Simulation summary

At the DFT (r2SCAN) level, monoclinic TlBa2(OH)7 (C2/c, no. 15) shows an incompressibility of 44 GPa. According to DFT (r2SCAN), rhombohedral SrMg2Al9 (R-3m, no. 166) has an incompressibility of 65 GPa. At the DFT (r2SCAN) level, triclinic La2Cu2O5 (P-1, no. 2) shows an incompressibility of 145 GPa. At the DFT (r2SCAN) level, rhombohedral Ba2AgO2F (R-3m, no. 166) shows an incompressibility of 50 GPa. According to r²SCAN+rVV10, triclinic MnGa2Te3S (P1, no. 1) has an incompressibility of 35 GPa. At the DFT (r2SCAN) level, hexagonal DyRh3B2 (P6/mmm, no. 191) shows an incompressibility of 228 GPa. According to DFT (r2SCAN), monoclinic Er2Co3Ge5 (C2/c, no. 15) has an incompressibility of 128 GPa. According to r²SCAN+U+rVV10, tetragonal Cs3FeBr5 (I4/mcm, no. 140) has an incompressibility of 14 GPa. At the DFT (r2SCAN) level, orthorhombic Pd5Bi (Cmmm, no. 65) shows an incompressibility of 156 GPa. At the DFT (r2SCAN) level, NdCuGa3 (I4mm) shows an incompressibility of 91 GPa. According to DFT (r2SCAN), orthorhombic YMgCo2Ni2 (Imm2, no. 44) has an incompressibility of 122 GPa. At the r²SCAN+U+rVV10 level, triclinic FeSn2F6 (P-1, no. 2) shows an incompressibility of 30 GPa.